Simulation summary

1. delafossite silver indium oxide, (11-20) slab, t_film = 8.2 Å: DFT (PBEsol) VBM depth below vacuum 5.08 eV